Computed values

crystal, space group, case, functional, remark, result
Au2Ag3, -, "(0001) film, about 12 Å thick ({111} on the underlying cubic axes), with Li for the outermost Ag", DFT-PBEsol, doubtful, thickness excluding van der Waals radii 8.752 Å; first-neighbor distance from a substitutional site to the film's host atoms 2.596 Å
Nb₃ReSe₈, -, "neutral Se monovacancy (site 2 of 4) in a sheet, periodic cell with 36 atoms", DFT-PBEsol, -, thickness excluding van der Waals radii 3.582 Å; mean radial displacement of the defect's first coordination shell (positive outward) -0.059 Å; displacement d_max of the most displaced host atom 0.166 Å
Sb₂STe₂, -, "neutral S monovacancy (3-fold site) in a sheet, periodic cell with 40 atoms", DFT-HSE06, -, thickness excluding van der Waals radii 7.717 Å; mean radial displacement of the defect's first coordination shell (positive outward) -0.235 Å
PdGeSe4, -, "neutral Pd vacancy in a sheet, 36-atom cell", DFT-r2SCAN, -, thickness excluding van der Waals radii 3.019 Å; mean radial displacement of the defect's first coordination shell (positive outward) 0.144 Å; displacement d_max of the most displaced host atom 0.250 Å
Ba₂AuP, -, "(110)-cut slab, ca. 8 Å thick, in the ordered crystal's own setting", DFT-PBEsol, doubtful, thickness excluding van der Waals radii 5.444 Å
AlOCl, -, "neutral Al vacancy in a sheet, 24-atom cell", DFT-r2SCAN, -, thickness excluding van der Waals radii 5.676 Å; mean radial displacement of the defect's first coordination shell (positive outward) 0.131 Å; displacement d_max of the most displaced host atom 1.030 Å
Zr₃TaSe₈, -, "Se-site P (site 4 of 4) in a sheet, doped with 6.25% phosphorus", DFT-r2SCAN, -, thickness excluding van der Waals radii 3.227 Å; average bond length at the dopant site (3 nearest neighbors) 2.522 Å; relative change in area per atom 0.856 %
HfSeH₂, "R-3m, #166", "atomically thin sheet, layer count 2", HSE06+D3, -, thickness excluding van der Waals radii 16.25 Å; mean interlayer distance 9.759 Å
MnS₂, -, "Mn-site Fe in a sheet, doped with 8.33% iron", DFT-r2SCAN, -, thickness excluding van der Waals radii 2.617 Å; average bond length at the dopant site (6 nearest neighbors) 2.306 Å; relative change in area per atom -0.378 %
HfZr₂TiS₈, -, "neutral S monovacancy (site 1 of 8) in a sheet, periodic cell with 36 atoms", DFT-r2SCAN, -, thickness excluding van der Waals radii 3.076 Å; mean radial displacement of the defect's first coordination shell (positive outward) 0.391 Å; displacement d_max of the most displaced host atom 0.417 Å
Bi₂Te₃, -, "neutral Bi monovacancy (5-fold site) in a sheet, periodic cell with 30 atoms", DFT-r2SCAN, -, thickness excluding van der Waals radii 6.552 Å; mean radial displacement of the defect's first coordination shell (positive outward) -0.451 Å; displacement d_max of the most displaced host atom 2.371 Å
Sb6STe8, -, "neutral S-on-Sb antisite (site 3 of 3) in a sheet, 30-atom cell", DFT-r2SCAN, -, thickness excluding van der Waals radii 7.565 Å; mean radial displacement of the defect's first coordination shell (positive outward) 0.079 Å; displacement d_max of the most displaced host atom 0.318 Å
Zr2TiTe6, -, "neutral Zr-on-Te antisite (next to 2 Ti and 1 Zr) in a sheet, 27-atom cell", DFT-r2SCAN, -, thickness excluding van der Waals radii 3.667 Å; mean radial displacement of the defect's first coordination shell (positive outward) 0.263 Å; displacement d_max of the most displaced host atom 0.423 Å
Ga₃TeSeS, -, "Ga-site Al (next to 1 Ga, 1 S and 2 Te) in a sheet, doped with 8.33% aluminum", DFT-HSE06, -, thickness excluding van der Waals radii 4.973 Å; average bond length at the dopant site (4 nearest neighbors) 2.493 Å; relative change in area per atom -0.015 %
IrNi₃Se₈, -, "neutral Ni monovacancy in a sheet, periodic cell with 36 atoms", DFT-r2SCAN, -, thickness excluding van der Waals radii 3.037 Å; mean radial displacement of the defect's first coordination shell (positive outward) -0.150 Å; displacement d_max of the most displaced host atom 0.888 Å
ZnB₂C₈N₈, -, "neutral C monovacancy (site 1 of 2) in a sheet, periodic cell with 19 atoms", DFT-HSE06, -, thickness excluding van der Waals radii 8.757 Å; mean radial displacement of the defect's first coordination shell (positive outward) -1.137 Å; displacement d_max of the most displaced host atom 1.137 Å